First-principles data

HISS run on CaSb [P63/mmc], (10-10) surface, 16.4 Å film (remark: doubtful: it includes the strain energy of another functional's geometry) finished: surface energy = 0.46 J/m2
MS1 run on SrCrO4 [I41/a], (001) surface, 12.3 Å film (remark: doubtful: it includes the strain energy of another functional's geometry) finished: surface energy = 0.37 J/m2
r2SCAN meta-GGA run on TiMoC(11-20) surface [R3m], 7.5 Å thick film finished: surface energy = 3.17 J/m2
SevenNet-0 (machine-learned potential) run on PtSnS [Pca21], (100) surface, 12.2 Å film finished: surface energy = 0.37 J/m2
optB86b-vdW run on VCr2Mn(1 0 0) surface [I4/mmm], 10.0 Å thick film (remark: doubtful: it includes the strain energy of another functional's geometry) finished: surface energy = 3.46 J/m2
MS-B86bl run on Hf2ZrNbN4 [R-3m], (11-20) surface, 6.3 Å film (remark: doubtful: it includes the strain energy of another functional's geometry) finished: surface energy = 2.55 J/m2
HSE06 hybrid DFT run on TiCrC(11-20) surface [R3m], 7.4 Å thick film (remark: doubtful: it includes the strain energy of another functional's geometry) finished: surface energy = 2.87 J/m2
DFT (PBEsol) run on NaFe2Sb2(1 0 0) surface [I4/mmm], 3.5 Å thick film finished: surface energy = 0.82 J/m2
HSE06 hybrid DFT run on RhAu8(1 1 0) surface [I4/mmm], 12.1 Å thick film (remark: doubtful: it includes the strain energy of another functional's geometry) finished: surface energy = 0.98 J/m2
optPBE-vdW run on SrPdSi3(1 0 0) surface [I4mm], 4.3 Å thick film (remark: doubtful: it includes the strain energy of another functional's geometry) finished: surface energy = 0.93 J/m2
r2SCAN meta-GGA run on HfTiMoNi(1 1 0) surface [F-43m], 8.8 Å thick film finished: surface energy = 2.30 J/m2
HISS run on SrV3O8 [C2/m], (110) surface, 4.7 Å film (remark: doubtful: it includes the strain energy of another functional's geometry) finished: surface energy = 0.43 J/m2
MACE-MPA-0 (machine-learned potential) run on CsRb2MgBr5(1 0 0) surface [Immm], 7.9 Å thick film finished: surface energy = 0.21 J/m2
HISS run on LaScCu4(10-10) surface [P6/mmm], 3.7 Å thick film (remark: doubtful: it includes the strain energy of another functional's geometry) finished: surface energy = 1.38 J/m2
SevenNet-l3i5 (machine-learned potential) run on Li2PbGeSe4(1 0 0) surface [I-42m], 6.8 Å thick film finished: surface energy = 0.21 J/m2
MACE-MPA-0 (machine-learned potential) run on Mg2CdZnTe4 [R3m], (11-20) surface, 11.2 Å film finished: surface energy = 0.23 J/m2